Simulation summary

amorphous In-Ga-Zn-O (In:Ga:Zn = 4:2:3), In atom (bonded to 6 O; to 5 O without the defect; 3.51 Å from the defect) at interstitial H (charge -1; as H on metal; nearest metals In at 1.8 Å, In at 2.0 Å, Ga at 2.1 Å, In at 2.6 Å and In at 3.5 Å) | r2SCAN meta-GGA (remark: such values missed their lab check, which had only other elements; a learned potential made the glass; usually not the lowest form at this charge; the sign means little, as η is near 1) | indium-115 quadrupolar coupling C_Q -306 MHz | asymmetry parameter of the nuclear quadrupole interaction 0.97